Computed values

At the HSE12s level, a neutral C vacancy (site 3 of 3) in NbTaCN [#156] (simulation box of 48 atoms) shows a density of states within about 0.4 eV of the Fermi energy of 0.314 states/eV per atom.
According to DFT (r2SCAN), a neutral Mg vacancy (5-fold site) in magnesium boron nitride (Mg₃BN₃) [#123] (supercell size: 56 atoms, reference: pure elements) has a formation enthalpy of 3.3 eV.
At the DFT (r2SCAN) level, a neutral B-on-Ga antisite defect in Ga₂Ru₂YB [#123] (supercell size: 24 atoms, reference: pure elements) shows a formation enthalpy of 1.2 eV.
According to PET-MAD-S 1.6 (machine-learned potential), GaZnMg [#12] has an atomic volume of 18 Å³/atom.
According to HSE06+D3(BJ), a two-dimensional (2D) nanosheet of HfSeTe [#8] (1L) (remark: doubtful: this k-mesh is coarse for a metal) has a conduction band minimum below the vacuum level of 4.6 eV.
According to PET-OMat-S (machine-learned potential), InNi₂PdSb [#156] has a bulk modulus of 119 GPa.
According to DFT (r2SCAN), AlCu₂IrSc₄ [#166] has a length of lattice vector a of 4.621 angstrom, a c-axis length of 22.77 angstrom, a crystal density of 6.224 g/cm3, an average distance from each atom to its closest neighbor of 2.755 angstrom and a minimum atomic pair distance r_min of 2.699 angstrom.
According to HISS, Ga₅SbAs₂Se₃ [#25] has a me* of 0.12 m₀.
According to DFT (r2SCAN), Tl₂NaKBr₄ [#10] has a length of lattice vector a of 7.891 angstrom, a lattice constant b of 4.547 angstrom and a c-axis length of 8.069 angstrom.
According to hybrid DFT (HSE06), the (100) facet of TaSiP [#129] (10.2 Å thin film) has a work function of 4.6 eV.
At the DFT (r2SCAN) level, a neutral Sc vacancy in Ru₃HfSc₂ [#123] (supercell size: 24 atoms, reference: pure elements) shows a formation enthalpy of 5.4 eV.
According to r²SCAN+rVV10, an As dopant on a Fe site in Heusler Co₂FeGe [#225] (sublattice concentration 1/8) has a ΔE_sub of 1.8 eV.
At the DFT (LDA) level, a (001) film of Cr2TeO6 (about 9 Å thick) shows a maximum atom-resolved spin moment of 2.738 μB.
At the PET-OMat-S (machine-learned potential) level, Mo substituting for Ti in TiIr4Zn2Ga [P4/mmm] (1 in 4) shows a ΔE_sub of 2.5 eV.
At the HSEsol level, the (11-20) surface of La2Sc3 [R-3m] (3.4 Å film) shows a density of states within about 0.2 eV of the Fermi energy of 1.848 states/eV per atom.
At the MGGAC level, the (100) surface of CaFe2SiP [I4mm] (7.7 Å film) shows a magnetic moment of 0.9 μB/atom.
At the hybrid DFT (HSE06) level, the (001) facet of Pd₅Se₂ [#15] (13.6 Å thin film) (remark: doubtful: it includes the strain energy of another functional's geometry) shows a surface energy of 0.8 J m-2.
According to DSH, a neutral Si vacancy (next to 3 Ge and 1 Si) in Ge₃Si₅ [#121] (simulation box of 64 atoms) (remark: doubtful) has a total spin moment ms of the cell of 2 μB.
According to hybrid DFT (HSE06), KFr₃Br₂Cl₂ [#65] has a crystal density of 4.254 g/cm3, an average distance from each atom to its closest neighbor of 3.509 angstrom, a length of lattice vector a of 10.10 angstrom, a lattice constant b of 14.48 angstrom, a c-axis length of 5.014 angstrom and an average distance d_avg from Br to the 6 nearest atoms of 3.583 angstrom.
According to DFT (r2SCAN), the (100) surface of SrPdAuSi2 [I-4m2] (6.5 Å film) has a density of states within about 0.2 eV of the Fermi energy of 0.601 states/eV per atom.
At the HISS level, the (010) surface of ScNb2B4 [Immm] (8.4 Å film) shows a computed energy band gap of 0.0 eV.
At the hybrid DFT (HSE06) level, the (110) facet of AlCuNiZr [#216] (8.6 Å thin film) shows a work function of 3.9 eV.
At the PET-OMAD-S (machine-learned potential) level, Pt₄Rh₄Ti₃ScMg₄ [#111] shows a ΔHf of -0.8 eV/atom.
According to r²SCAN+rVV10, the (001) facet of ZrRa₂O₄ [#139] (13.8 Å thin film) has a conduction band minimum below the vacuum level of 0.7 eV.